{"compound": "a-InGaZnO4", "system": "H atom (of a hydroxyl; nearest O at 0.988 and 1.82 Å; its O has Ga at 1.98 Å (which has 5 O), In at 2.14 Å (6 O)) at interstitial H (charge -1; as a hydroxyl; nearest metals Ga at 2.5 Å, In at 2.6 Å, Zn at 2.8 Å, Zn at 2.9 Å and In at 3.1 Å)", "method": "LAK on r2SCAN geometries", "remark": "such values missed their lab check, which had only other elements; a learned potential made the glass; it may ionize in a larger cell; metals trap two of the electrons, and in HSE06 such forms are almost never as stable as charge +1", "quadrupole coupling C_Q of ²H [MHz]": 0.222, "field-gradient asymmetry η": 0.08}